Computed values

* Pb5 Se6 Sn1 [P-3m1, #164], under biaxial strain of +3% in the (11-20) plane: hybrid DFT (HSE06) volume 30.1 Å³/atom
* Be1 Cd5 Se6 [P3m1, #156]: hybrid DFT (HSE06) calculated smallest direct gap 1.685 eV, hole mass (harmonic mean over directions) 0.361 m_e
* Ga4 Pd2 Sc1 [R-3m, #166]: DFT (PBEsol) volume 16.4 Å³/atom
* Co2 Mn3 Ni7 [Pmmm, #47], [100] axis strained by -2.25%, remaining dimensions unchanged: PET-OMat-S (machine-learned potential) energy relative to the unstrained cell 4.002 meV/atom, uniaxial stress, positive in tension -5.189 GPa
* ordered Mg<sub>0.6</sub>Hg<sub>0.4</sub>S<sub>0.2</sub>Te<sub>0.8</sub> [R3m, #160], uniaxially strained by +2% along [1-100]: WC calculated band gap 0.45 eV
* La6ZnCuAl6Si4 [P-62m]: PET-MAD-S 1.6 (machine-learned potential) bulk modulus 65 GPa
* Nb3 Ta4 [P6/mmm, #191]: TPSS calculated band gap 0.00 eV
* As1 Ru3 [Pm-3n, #223], fixed Fe<sub>3</sub>As cell: HISS density of states within about 0.2 eV of the Fermi level 0.575 states/eV per atom
* Fe5 Ir1 [Amm2, #38]: DFT (PBEsol) (remark: doubtful) volume 10.8 Å³/atom
* magnesium metagermanate (MgGeO<sub>3</sub>) [P4mm, #99]: DFT (r2SCAN) electron effective mass 0.27 m_e
* Sn3Zn3Se5Te [P3m1]: SevenNet-l3i5 (machine-learned potential) formation energy -0.43 eV/atom
* Al1 Ga4 In1 N6 [R3, #146]: r2SCAN+rVV10 volume 11.8 Å³/atom
* Ge1 Ni1 Si1 Zr2 [C2/m, #12], under biaxial strain of -2.4% in the (001) plane: DFT (r2SCAN) volume 15.9 Å³/atom
* Cu4 Rh1 Ta1 [F-43m, #216]: hybrid DFT (HSE06) density of states within about 0.2 eV of the Fermi level 0.128 states/eV per atom
* Ca1 Cu1 Ge2 Zn1 [I-4m2, #119]: PET-OMat-S (machine-learned potential) shear modulus (Hill average) 37.80 GPa, Young's modulus (Hill average) 95.82 GPa, elastic constant C11 126.1 GPa, elastic constant C12 27.67 GPa, elastic constant C13 42.56 GPa, elastic constant C33 144.9 GPa
* Ba2HfZrF12 [C222], +0.5% biaxial strain in the (100) plane: DFT (r2SCAN) energy relative to the unstrained cell 0.155 meV/atom, mean in-plane stress, positive in tension 0.932 GPa